orthorhombic Ga5NP4 (100) (Imm2, #44), film thickness 7.4 Å by LDA => electron affinity 4.08 eV
rhombohedral La2GeI2 (R-3m, #166), 2D form, N = 3 layers by rVV10 => electron affinity 4.57 eV
PbTe2 (Pnnm), (001) surface, 9.5 Å film by r2SCAN => electron affinity 3.77 eV
tetragonal BaNa2SiSe4 (100) (I-42m, #121), film thickness 11.1 Å by AM05 => electron affinity 2.94 eV
monoclinic Al3GaN2P2 (010) (Cm, #8), film thickness 5.2 Å by MS-PBEl => electron affinity 3.51 eV
pyrite-type iron ditelluride (001) (Pa-3, #205), film thickness 6.2 Å by HSE06 (remark: doubtful: this k-mesh is coarse for a metal) => electron affinity 3.93 eV
tetragonal AgBGeO4 (100) (I-4, #82), film thickness 4.9 Å by HLE17 => electron affinity 3.83 eV
KCs2I3, thin (11-20)-oriented layer, around 10 Å thick, {110} surface in the parent cubic setting, substitutional Rb on the outermost Cs sites by r2SCAN => electron affinity 1.47 eV
SnGeSi4 (I-4m2), (100) surface, 6.0 Å film, hydrogen-capped by PBEsol => electron affinity 3.52 eV
BeZn3S2Se2 (R3m), (11-20) surface, 5.7 Å film by r²SCAN+D3(BJ)-ATM => electron affinity 3.55 eV
pyrite PdN2 (Pa-3), (001) surface, 9.7 Å film by HSE06 => electron affinity 4.07 eV
tetragonal Tl2BeGeTe4 (001) (I-42m, #121), film thickness 6.5 Å by PBEsol => electron affinity 4.52 eV
monoclinic YSeO3F (010) (P21/m, #11), film thickness 3.5 Å by PBEsol => electron affinity 2.61 eV
cubic potassium hexafluoronickelate(IV) (K2NiF6) (Fm-3m, #225), (110) face, film thickness 11.4 Å by MS1 => electron affinity 5.88 eV
cubic SnRa2 (111) (Fm-3m, #225), film thickness 14.7 Å by r2SCAN => electron affinity 1.89 eV
pyroxene ZnCaGe2O6 (001), film thickness 7.9 Å by EV93 => electron affinity 2.98 eV